Simulation summary

La₂NiIn₄Ge₂ (space group I4/mmm) / vdW-DF-cx / density of states N(E) averaged over approximately E_F ± 0.2 eV: 0.406 states/eV per atom
WSi (space group P2₁3) / vdW-DF-C09 / density of states N(E) averaged over approximately E_F ± 0.2 eV: 0.577 states/eV per atom
Ba2In5Al3 (space group P-4m2), +1.5% biaxial strain in the (001) plane, other dimensions held / r2SCAN (remark: doubtful) / density of states N(E) averaged over approximately E_F ± 0.2 eV: 0.309 states/eV per atom
Ti₂GaC (space group R3m) / HSE06 / density of states N(E) averaged over approximately E_F ± 0.2 eV: 0.219 states/eV per atom / average Fermi velocity: 6.050 10⁵ m/s